We ran r2SCAN + Kubo-Greenwood on PBEsol geometries on antisite disorder in TiSi (Pnma) (long-range order parameter 0.90, where 1 is ordered and 0 random, begun with parallel moments, atoms at rest, averaged over directions) (remark: not checked against measurements; may be somewhat high, as the method gives the perfect crystal a resistivity too; the host has few or slow carriers, so it may be off severalfold; this functional tends to overestimate metals' moments; relaxed without spin) and found that its residual resistivity of one spin channel alone (spin parallel to the starting moments) is 330 μΩ cm and its residual resistivity of one spin channel alone (spin antiparallel to the starting moments) is 340 μΩ cm.
We ran r2SCAN on cubic ruthenium monosilicide (Pm-3m, #221) (sheared along [001] on (110), cell otherwise free to relax) (remark: not checked against measurements; approximate; only a few wavevectors were tested) and found that its true stress at the first instability (by a soft phonon) is 10.9 GPa and its engineering shear strain at the first instability is 11.8 %.
When the polar Pca2₁ phase of Hf0.75Zr0.25O2 with 12.5 cat.% Ga and compensating vacancies on 3.12% of O sites (no applied stress, one quasirandom Hf21Zr7Ga4O62 supercell, lowest-energy route found for polarity inversion of 32 f.u., path unconstrained) is calculated with r2SCAN (remark: not checked against measurements), the switching barrier is 49.7 meV per formula unit.
We ran B3LYP-D4/C-PCM on the intermediate in the aqueous cleavage of the Ge-F bond of Ge(OH)3-F by HF with H3O⁺ (3 further explicit waters, etchant at 1 mol/L, its parts already together, associative path; at this point: adduct) and found that its Ge-F distance (bond to the leaving group) is 1.837 Å.
When the reaction CdI2* → Cd vacancy + CdI2(g) at a top Cd atom (originally bonded to 7 F) on CdF2 (111) surface (1.50 nm² supercell) is calculated with r2SCAN+rVV10 (remark: not checked against measurements; a state may be metastable), the desorption energy of the etch product is 4.55 eV.
When interstitial Ni in 4H-silicon carbide (P6_3mc, #186) (4H, charge state +1, 1 unpaired electron(s)) is calculated with r2SCAN (remark: rough, as its electronic state depends on the k-points), the on-site force constant of Ni (softest direction) is 10.5 eV/Å², the on-site force constant of Ni (intermediate direction) is 13.0 eV/Å² and the on-site force constant of Ni (stiffest direction) is 20.7 eV/Å².
We ran PBEsol on r2SCAN+rVV10 geometries on a free-standing (101) film of 6 cation layers cut from anatase (I41/amd) TiO2 (2×1 cell, bare, doped with 1 Zn for Ti and 1 O vacancy per 39 Å² cell, dopants in the second cation layer) (remark: not checked against measurements) and found that its solution energy (taking up wurtzite ZnO and giving off rutile TiO2) is 1.565 eV per Zn and its change on doping in the vacuum-level step (face near the dopants minus far face) is -0.28 eV.
When the complex formed by a Cd atom occupying a Ga lattice site and interstitial F in wurtzite gallium nitride (P6_3mc, #186) (ground-state structure at each charge state q) is calculated with r2SCAN (remark: the spin is unsure; not checked against measurements), the lowest principal value of the elastic dipole (positive if it expands the crystal) (charge 0) is 19.2 eV, the middle principal value of the elastic dipole (positive if it expands the crystal) (charge 0) is 20.7 eV and the highest principal value of the elastic dipole (positive if it expands the crystal) (charge 0) is 31.4 eV.
We ran r2SCAN+rVV10 on r2SCAN geometries on one impact of a neutral 75 eV Ar atom on fluorinated (-111) surface of monoclinic HfO2 with 18.3 fluorine atoms per square nanometer (normal incidence, aimed 0.1 Å from the highest Hf atom, on a line passing 0.54 Å from an F 1.8 Å above the top and 0.10 Å from an Hf at the top, slab at 0 K, at the moment of greatest force on the projectile) (remark: not checked against measurements; one trajectory, not a mean) and found that its potential energy (relative to the slab at rest and the projectile far away) is 22.23 eV.
We ran PBEsol ΔSCF on r2SCAN geometries on C on P's site next to O on P's site in zinc-blende InP (F-43m) (charge 0, atom: In with 1 C at 2.18 Å and 2 P at 2.55 to 2.56 Å, 2.2 Å from the defect) (remark: such values missed their lab check, which had only other elements; one k-point can split like atoms by about 0.3 eV) and found that its core-level In 3d binding-energy shift (relative to the perfect crystal) is 0.24 eV.
We ran DD-RSH-CAM on a Ce atom occupying a W lattice site in monoclinic tungsten trioxide (P2_1/c, #14) and found that its distance from the Ce atom to its nearest neighbour, O (charge +2) is 2.05 Å, its displacement of the Ce atom from the lattice site (charge +2) is 0.08 Å, its distance from the Ce atom to its nearest neighbour, O (charge +1) is 2.05 Å, its displacement of the Ce atom from the lattice site (charge +1) is 0.47 Å, its distance from the Ce atom to its nearest neighbour, O (charge 0) is 2.04 Å and its displacement of the Ce atom from the lattice site (charge 0) is 0.17 Å.
We ran PBEsol ΔSCF on r2SCAN+rVV10 geometries on a surface Ir atom (bonded to 9 Ir, and to N of the adsorbate; 0.2 Å above the adsorbate-free surface's top heavy atom) beside reacted Co(CO)3(NO) (split into C2CoNO3 (on Ir) and CO (on Ir)) on clean (111) surface of iridium (coverage = 0.98/nm2) (remark: its lab check passed, but had no case like this; other products may be lower) and found that its core-level Ir 4f7/2 binding energy (from the Fermi level, calibrated to one measured line) is 60.85 eV and its core-level Ir 4f7/2 binding-energy shift (relative to the substrate's own line) is 0.04 eV.
We ran PBEsol on HSE06 geometries on the complex formed by a Si atom occupying a La lattice site and an O vacancy in A-lanthanum oxide (charge 0, spin 1/2, on the O site with 4 La at a mean 2.39 Å, about Cs symmetry, nucleus: Si with 3 O at 1.71 to 1.74 Å, part of the defect, 3.96 Å from the atom with the most spin) (remark: this charge is never the stable one; the isotropic part lacks core polarization) and found that its isotropic ²⁹Si hyperfine coupling a is -13.7 MHz and its axial ²⁹Si hyperfine coupling b (A∥ = a + 2b) is -1.07 MHz.
We ran transition-state theory on rev-vdW-DF2//r2SCAN+rVV10 on the reaction H2(g) → H* + H* (dissociative adsorption) at the two atoms of one dimer (bare As and bare As) on clean InAs(001) β2(2×4) (one of the top dimers, in-plane cell area 2.96 nm²) (remark: r2SCAN+rVV10 missed its lab check on barriers) and found that its log10 of the rate of crossing the barrier in s⁻¹ (from the gas at 1 Torr, per free site, 400 °C) is -10.5, its log10 of the rate of crossing the barrier in s⁻¹ (from the gas at 1 Torr, per free site, 550 °C) is -7.7 and its log10 of the rate of crossing the barrier in s⁻¹ (from the gas at 1 Torr, per free site, 700 °C) is -5.8.
When an added O atom (bonded to 1 H at 0.96 Å and 1 Si at 1.66 Å with an angle of 117°; 0.8 Å into the amorphous SiO2 from the Si0.75Ge0.25/SiO2 interface at the channel's lower face) at a Si dangling bond (backed by two Ge and one Si) with added OH (charge 0; 0.3 Å into the amorphous SiO2 from the Si0.75Ge0.25/SiO2 interface at the channel's lower face) in a stack of HfO2/SiO2 bilayer on (001)-oriented Si0.75Ge0.25 epitaxially strained to the Si lattice is calculated with HSE06 ΔSCF (remark: atoms' shifts narrowly missed their lab check; one small model of the interface; the alloy is an ordered stand-in), the core-level O 1s binding-energy shift (relative to the mean line inside the amorphous SiO2 on the channel's upper face without the defect) is -0.23 eV.
When the reaction Ni(CH2CHCH2)(Cp)* → Ni(CH2CHCH2)* + (Cp)* on Al-terminated Ni2Al3(10-11) is calculated with r2SCAN+rVV10//rev-vdW-DF2 (remark: this method puts whole depositions too far uphill), the reaction energy (each species adsorbed separately) is -2.86 eV.
We ran r2SCAN with semicore states on a Ga atom (bonded to 4 O at 1.83 to 1.87 Å) (the highest in coupling of 3 such) in amorphous gallium zinc oxide with an atomic Ga:Zn ratio of 1:2 (melt-quench model no. 5, without defects) (remark: such values missed their lab check; a learned potential made the glass) and found that its quadrupole coupling C_Q of ⁷¹Ga is 17.5 MHz.
When the gas-phase protonolysis transition state [SiH3N(CH3)2 + H2O2 → SiH2(N(CH3)2)(OOH) + H2] (along the singlet reaction coordinate) is calculated with ωB97X-D3(BJ), the H-H distance (forming bond) is 0.98 Å and the H-H Mayer bond order (forming bond) is 0.47.
We ran r2SCAN+rVV10 on C diffusion along the coherent interface of Cu(111) with two sheets of h-BN (commensurate 1:1 interface supercell, rotated 0°, BN strained 0.7%/0.7%) (remark: the same calculation in r2SCAN missed its lab check; an idealized interface) and found that its segregation energy from its most stable site in bulk Cu (negative if bound) is -0.27 eV.
When the reaction Pt(MeCp)(CH3)3* + O* → Pt(CH3)3* + cyclo[C(CH3)(O)CHCHCHCH]* on Pt(111) is calculated with r2SCAN+rVV10//rev-vdW-DF2 (remark: this method puts whole depositions too far uphill), the reaction energy (each species adsorbed separately) is -2.23 eV.
When interstitial As in stibnite (antimony trisulfide) is calculated with HSE06, the distance from the As atom to its nearest neighbour, S (charge +5) is 2.15 Å, the distance from the As atom to its nearest neighbour, S (charge +3) is 2.18 Å, the distance from the As atom to its nearest neighbour, S (charge +1) is 2.22 Å, the distance from the As atom to its nearest neighbour, S (charge -1) is 2.18 Å and the distance from the As atom to its nearest neighbour, S (charge -3) is 2.26 Å.
We ran PBEsol on sphalerite-type ZnO with Na and Y occupying 4.17% and 4.17% of the cation sublattice, respectively (cell and ions relaxed to zero stress, single Zn44Na2Y2O48 SQS cell) (remark: not checked against measurements) and found that its lattice constant a is 4.590 Å.
When a lone Cu adatom on stepped Zn(0001) at the B step (triangular microfacet) is calculated with PBEsol, the energy at the step's foot relative to the terrace is -1.106 eV.
We ran HISS on an O vacancy in wurtzite beryllium oxide (P6_3mc, #186) (spin-polarized, total moment 0 μB at charge state -2 and 1 μB at charge state -3) (remark: one charge is never the lowest (negative U); this method missed its lab check) and found that its transition level above valence band (-2/-3) is 9.67 eV and its transition level below conduction band (-2/-3) is 1.18 eV.
We ran LC-ωPBE-D3(BJ)/SMD//B3LYP-D4 on the aqueous cleavage of the Ge-O bond of Ge(OGeH3)2(OH)-OGeH3 (a cluster model of GeO2) by acid hydrolysis with H3O⁺ (3 further explicit waters, etchant at 1 mol/L, associative path) (remark: this method missed its lab check; probably too high, as the hydronium must stay beside the bond) and found that its Gibbs energy of the reactant complex relative to the separated reactants (25 °C) is 20.4 kJ/mol, its Gibbs energy of the first transition state relative to the separated reactants (Ge-O forms and H transfer, 25 °C) is 46.3 kJ/mol, its Gibbs energy of the first intermediate relative to the separated reactants (adduct, 25 °C) is 39.5 kJ/mol, its Gibbs energy of the second intermediate relative to the separated reactants (adduct, 25 °C) is 40.9 kJ/mol, its Gibbs energy of the third intermediate relative to the separated reactants (adduct, 25 °C) is 56.2 kJ/mol and its Gibbs energy of the fourth intermediate relative to the separated reactants (adduct, 25 °C) is 50.1 kJ/mol.
When the reaction Nb-O + NH3 → Nb-NH2 + H-O of one molecule with one Nb-O bond in a-Nb2O5 (one site picked for a low-lying product, d(Nb–O) = 1.86 Å, ∠Nb–O–Nb = 110°, attacked Nb bound to 5 O, leaving O to 2 Nb) is calculated with r2SCAN on r2SCAN+rVV10 geometries (remark: barely checked against measurements; a learned potential made the glass; other bonds change too; probably about 0.2 eV too low, to judge by coupled cluster on molecules; the search is unsure in glasses with a metal; the attacked bond doesn't fully break; counted from a lower form of the glass), the transition-state energy (relative to the free gas and the empty glass) is 0.49 eV.
We ran optB88-vdW//rev-vdW-DF2 on decomposition of adsorbed RuCl2(CO)2 to adsorbed RuCl2(CO) and adsorbed CO on Al/Ru-terminated RuAl(110) (remark: this method puts whole depositions too far uphill) and found that its reaction energy (each species adsorbed separately) is -0.10 eV.
We ran ωB97M-V//ωB97X-D3(BJ) on the gas-phase dissociative ionization e⁻ + La(NH2)(NMe2)2 → La(NMe2)2 + NH2⁺ + 2 e⁻ (remark: not checked against measurements) and found that its thermochemical threshold energy at 0 K is 15.17 eV.
When a Zn atom (bonded to 4 O at 1.92 to 1.98 Å) in amorphous indium gallium zinc oxide with an atomic ratio of In:Ga:Zn = 2:1:3 (melt-quench model no. 4, without defects) is calculated with LAK on r2SCAN geometries (remark: such values missed their lab check; a learned potential made the glass), the quadrupole coupling C_Q of ⁶⁷Zn is -19.0 MHz.
When the P21/c monoclinic phase of HfO2 with Si dopants on 6.25% of cation sites and Sn co-dopants on 6.25% (cell and ions relaxed to zero stress, single Hf28Si2Sn2O64 SQS cell) is calculated with r2SCAN+rVV10 (remark: not checked against measurements), the shortest edge of the pseudocubic cell is 5.072 Å, the middle edge of the pseudocubic cell is 5.086 Å and the longest edge of the pseudocubic cell is 5.337 Å.
We ran ωB97M-V/SMD//B3LYP-D4 on neutral Si–N hydrolysis of Si(NH2)2(OH)-NHSiH3 (Si3N4 cluster model) in water (associative mechanism, in pure water, 6 extra water molecules treated explicitly) (remark: this method missed its lab check) and found that its electronic energy of the reactant complex relative to the separated reactants is -47.6 kJ/mol, its electronic energy of the first transition state relative to the separated reactants (Si-O forms) is -19.5 kJ/mol, its electronic energy of the first intermediate relative to the separated reactants (adduct) is -29.1 kJ/mol, its electronic energy of the second transition state relative to the separated reactants (H transfer) is -15.8 kJ/mol, its electronic energy of the second intermediate relative to the separated reactants (adduct) is -20.0 kJ/mol and its electronic energy of the third transition state relative to the separated reactants (2 H transfers) is -16.8 kJ/mol.
We ran r2SCAN-D4/SMD//B3LYP-D4 on the aqueous cleavage of the Si-Cl bond of Si(SiH3)3-Cl (a cluster model of silicon after a halogen's etch) by OH⁻ (3 further explicit waters, etchant at 1 mol/L, direct path with no adduct) (remark: this method missed its lab check; the change with temperature is unreliable) and found that its log10 of the Eyring rate per bond in s⁻¹ (80 °C, 1 mol/L of etchant) is 6.6.